Computed values

crystal	symmetry	theory	energy of exfoliation [meV Å⁻²]	exfoliation energy [meV atom⁻¹]	N(E_F) of the monolayer [per eV per atom]	vacuum level difference between the two sides of the monolayer [eV]	monolayer total magnetic moment [μB per formula unit]
CaYRh	I4mm	r2SCAN+rVV10	90.4	352	0.69	0.40	0.56